Computed values

formula	system	method	result
WS$_2$	ultrathin sheet	hybrid DFT (HSE06)	electron affinity 3.6 eV
InSe	sheet, two layers, turned 180°, Se over Se	r2SCAN+rVV10	binding energy of the two layers 0.134 J/m²